According to r²SCAN+D3(BJ), C14H12F4I2N2 (space group P21/c) (remark: doubtful: two programs disagree under rVV10) has a hole effective mass (harmonic mean over directions) of 3.106 m₀.
At the HSEsol level, L10 AuCu (space group P4/mmm, tetragonal) (+1.6% axial strain in the [110] direction) (remark: doubtful) shows a mean Fermi velocity ⟨v_F⟩ of 11.46 10⁵ m/s.